Simulation summary

α-cristobalite SiO2(101) surface with 4.9 single silanol groups per nm², band of the rock of CH3 bonded to N (the 2nd highest in wavenumber of 3 such; 2 modes per cell) at the reacting site after the step O-Mo(NMe2)3* → O-MoH(NMe2)2* + MeN=CH2 (earlier: Mo(NMe2)4 binds at O-H and loses NMe2 as HNMe2), 1.6 nm² cell; rev-vdW-DF2 (remark: not checked against measurements; the product may have lower forms); infrared intensity (per cell, field normal to the surface) 2.5 km/mol